First-principles data

compound	space group	functional	remark	heat of formation [eV atom⁻¹]
wolframite-type gallium orthotantalate	P2/c	r2SCAN+D3(BJ)	doubtful: it includes the strain energy of another functional's geometry	-2.72
trigonal SrIrO$_{6}$I	P312	PBEsol	-	-1.25
triclinic Ba$_{3}$Hf$_{3}$Sb$_{2}$P$_{4}$	P$\bar{1}$	SevenNet-l3i5 (machine-learned potential)	-	-0.97
tetragonal Rh$_{2}$CuAl$_{3}$	P4/mmm	rMS-RPBEl	doubtful: it includes the strain energy of another functional's geometry	-0.87
Ta2W3Ge	R-3m	HSE06	-	-0.09
rhombohedral Pb$_{2}$SnNbO$_{6}$	R3m	HSE06	-	-1.62
AlInGa₄P₄Sb₂	C2, monoclinic	rSCAN	doubtful: it includes the strain energy of another functional's geometry	-0.37
hexagonal Y$_{3}$RhGa$_{3}$Si$_{2}$	P$\bar{6}$2m	optB88-vdW	-	-0.80
Hf2CuAl	Amm2	BLYP	doubtful: it includes the strain energy of another functional's geometry	-0.24
tetragonal RhIr$_{2}$Mg$_{3}$	P4/mmm	RPA@r2SCAN	-	-0.31
tetragonal SrMg$_{2}$PtGe	I4mm	LDA	-	-0.66
cubic MgScIrSn	F$\bar{4}$3m	r2SCAN	-	-0.62
MgNi2Al	P4/mmm	HSE06	doubtful: it includes the strain energy of another functional's geometry	-0.46
CdAl4P4Se	R3m	r2SCAN+D3(BJ)	-	-0.70
monoclinic PtTeBr$_{2}$	P2$_{1}$/m	rVV10	-	-0.53
SrCuInS3	Cmcm	HSE06	-	-1.11